{"compound": "MgK₂ZnH₂F₄", "space_group": "I4/mmm, no. 139", "method": "B3LYP", "remark": "doubtful: the cell and its end members may not have kept one structure", "energy of mixing from MgK2ZnF6 and MgK2ZnH6 in the Fm-3m structure [meV/atom]": -54.02}
{"compound": "MgK₂ZnH₄F₂", "space_group": "I4/mmm, no. 139", "method": "MS-PBEl", "remark": "doubtful: the cell and its end members may not have kept one structure", "energy of mixing from MgK2ZnF6 and MgK2ZnH6 in the Fm-3m structure [meV/atom]": -15.43}